Computed values

formula; space group; method; remark; energy relative to the composition-weighted average of PdPtGeSi and CoPtGeSi in their P4mm forms [meV/atom]
tetragonal CoPdPt2Ge2Si2; I4mm; PBE; doubtful: it includes the strain energy of another functional's geometry; -13.88